First-principles data

Crystal, Symmetry, Method, Result
Ga10AlInP10As2, P1, DFT-PBEsol, In–neighbour distance averaged over the 4 closest atoms 2.531 Å
In2PSb, Cm, DFT-PBE, In–neighbour distance averaged over the 4 closest atoms 2.729 Å
Al2InGa3P6, Cm, DFT-r2SCAN, In–neighbour distance averaged over the 4 closest atoms 2.568 Å; Al–neighbour distance averaged over the 4 closest atoms 2.433 Å
Al3In2GaN6, P1, DFT-PBE, In–neighbour distance averaged over the 4 closest atoms 2.186 Å
In2Ga3As3Sb2, Cm, DFT-PBE, In–neighbour distance averaged over the 4 closest atoms 2.701 Å; Ga–neighbour distance averaged over the 4 closest atoms 2.613 Å
In2PAs, Cm, DFT-r2SCAN, In–neighbour distance averaged over the 4 closest atoms 2.601 Å
InGaN2, Cm, DFT-PBEsol, In–neighbour distance averaged over the 4 closest atoms 2.133 Å
In5GaAl2P8, Amm2, DFT-PBE, In–neighbour distance averaged over the 4 closest atoms 2.563 Å